First-principles data

Task: estimate the PBE+rVV10L result for NiAs-type MoN (space group P63/mmc) (+1% biaxial strain in the (0001) plane).
Answer: N(E) within ~0.2 eV of EF 0.486 states/eV per atom, Fermi-surface average of vF 6.799 10⁵ m/s, E_strain 3.867 meV/atom and ⟨σ∥⟩ (tension positive) 6.428 GPa

Task: estimate the WC result for Pb2SbCl (space group P3m1, trigonal).
Answer: calculated minimum direct energy gap 0.711 eV

Task: estimate the PBE+U result for BiCr2MoO8 (space group C2/m, monoclinic).
Answer: largest on-site spin moment 2.970 Bohr magnetons

Q: What does GGA-PBEsol give for a nanosheet of WPCl (+1% biaxial strain in its plane) (remark: without LO-TO splitting)?
A: The top zone-centre optical mode is 397 cm^-1.